DFT results

ordered CdS$_{0.5}$Se$_{0.5}$ (space group R3m) by DFT-PBEsol → effective mass of electrons 0.07 m0